* WNb5Al2 (P-4m2): HSEsol volume 16.6 Å³ per atom
* CsCl-type CdLa (Pm-3m): r²SCAN bulk modulus 46 GPa
* triclinic C50H48N6O2 (P-1): LDA (remark: doubtful) electron effective mass 1.44 electron masses
* hexagonal LiSrP (P6_3/mmc): PBEsol formation energy -1.00 eV per atom
* SnHg2STe2 (C2/m): r²SCAN density 8.076 g/cm³, mean distance to the nearest neighbour 2.826 Å, lattice constant a 7.424 Å, lattice constant b 12.72 Å, lattice constant c 7.398 Å, β of the conventional cell 108.2 °
* monoclinic W3CrV8 (C2/m): HSE06 density of states within about 0.4 eV of the Fermi level 0.880 states/eV per atom
* monoclinic IrPd3Ge4 (C2/m): PBEsol formation energy -0.35 eV per atom
* tetragonal NiCaO2 (P4/mmm): PBEsol+SOC calculated band gap 0.00 eV
* tetragonal TiAlAgSe4 (I-4): HSE06 electron effective mass 0.91 electron masses
* tetragonal Sn2Hf3 (P4/mbm): optB86b-vdW volume 21.8 Å³ per atom
* BaNa2GeSSe3 (P1): SevenNet-l3i5+D3(BJ) (machine-learned potential) bulk modulus 26 GPa
* corundum-type Ti2O3 (R-3c), -1.5% uniaxial strain along [1-100]: PBEsol+DMFT largest lasting moment of a d shell in the paramagnet 0.170 μB, largest instantaneous moment of a d shell 1.333 μB, mass enhancement of the quasiparticles 1.374
* Mg3Pb4S7 (R-3m), +0.75% shear strain between [1-100] and [0001]: r²SCAN energy relative to the unstrained cell 0.192 meV/atom, shear stress 0.355 GPa
* tetragonal SnRb2Cl4I2 (I4/mmm): LDA calculated smallest direct gap 1.127 eV
* reidite (ZrSiO4) (I4_1/a), under 4 GPa pressure: DD-r²SCANH calculated smallest direct gap 7.054 eV, median energy of the optical transitions 12.48 eV
* monoclinic WZrS4 (P2/m): rev-vdW-DF2 volume 19.5 Å³ per atom